DFT results

At the r2SCAN level, Sm2Au10Al13 [I-4m2] (remark: 4f moments left out) shows a magnetic moment per atom of 0.00 μB/atom.
According to PBEsol, Al₃CuFe₂ [#123] (remark: the magnetic order is undecided) has a magnetic moment per atom of 0.06 μB/atom.